Computed values

r2SCAN meta-GGA predicts that interstitial titanium (Tiᵢ) diffusion in GaN (gallium(III) nitride) (path: the lowest for long-range travel within one plane, charge +3) (remark: the supercell may bias an open shell's anisotropy; not checked against measurements) has an E_m(ΔV/V_0 = -1.5%, hydrostatic strain) of 1.977 eV, an E_m(ΔV/V_0 = +1.5%, hydrostatic strain) of 1.827 eV, an E_m at -2% biaxial (001) in-plane strain of 1.975 eV, an E_m at +2% biaxial (001) in-plane strain of 1.796 eV, a migration energy at -1% strain under uniaxial stress along [100], most favorable orientation of 1.843 eV and a migration energy at +1% strain under uniaxial stress along [100], most favorable orientation of 1.801 eV.